Simulation summary

When the initial uptake of tricarbonyl(trimethylenemethane)ruthenium with no inhibitor on bare WC(0001), ending in W versus amorphous SiO2 with 4.1 OH per nm² (precursor at 10 Pa) is calculated with transition-state theory on r2SCAN+rVV10 (no better than guessing on published processes) (remark: this method missed its lab check on sticking probabilities; first steps on ideal surfaces, not a film's selectivity; one patch of a glass that a learned potential made; the reference surface relaxed to a lower form; the slab has a lower form; this approach missed its lab check on selectivity; uptake on WC(0001) may be too high), the log10 of the uptake rate on WC(0001) over that on SiO2 (150 °C) is 7.6.